Calculated properties

Task: estimate the HSE06 hybrid DFT result for the (010) surface of Pb3Sn2S5 (space group C2/m) (8.2 Å film).
Answer: conduction band minimum below the vacuum level 3.18 eV

Q: What does HSE06 hybrid DFT give for a (11-20) slab of CaHSBr (space group P63mc, #186) (10.8 Å film)?
A: The conduction band minimum below the vacuum level is 1.81 eV.

Task: estimate the HISS result for a (010) slab of Cd5S3Se2 (space group Imm2, #44) (10.5 Å film).
Answer: conduction band minimum below the vacuum level 4.02 eV

Task: estimate the TASK result for the (001) surface of KHSe3 (space group P-1) (18.9 Å film).
Answer: conduction band minimum below the vacuum level 3.51 eV

Q: What does r2SCAN+D3(BJ) give for a sheet of HfZr2S3Se3 (space group R3) (3 layers) (remark: doubtful)?
A: The conduction band minimum below the vacuum level is 5.25 eV.

Q: What does HSE06 hybrid DFT give for a (100) slab of Cs2PbCl2Br2 (space group I4/mmm, #139) (14.0 Å film)?
A: The conduction band minimum below the vacuum level is 2.21 eV.

Task: estimate the GGA-PBEsol result for a (11-20) slab of GaAlPAs (space group P3m1, #156) (7.8 Å film).
Answer: conduction band minimum below the vacuum level 4.02 eV

Q: What does r2SCAN-L give for a (110) slab of Sn2Zr3Se8 (tin zirconium selenide) (space group C2/m, #12) (20.0 Å film)?
A: The conduction band minimum below the vacuum level is 4.38 eV.

Q: What does optB88-vdW give for the (110) surface of BaZnO2 (space group Pna21) (9.6 Å film)?
A: The conduction band minimum below the vacuum level is 1.60 eV.

Q: What does BEEF-vdW give for the (010) surface of Ba2SrIn2As4 (space group C2/m) (8.7 Å film)?
A: The conduction band minimum below the vacuum level is 3.31 eV.

Task: estimate the optB88-vdW result for a (11-20) slab of HgZn3Se4 (mercury zinc selenide) (space group P3m1, #156) (8.1 Å film).
Answer: conduction band minimum below the vacuum level 4.22 eV

Task: estimate the GGA-PBEsol result for a (110) slab of Sr2CaBN3 (space group P4/mmm, #123) (5.2 Å film).
Answer: conduction band minimum below the vacuum level 1.70 eV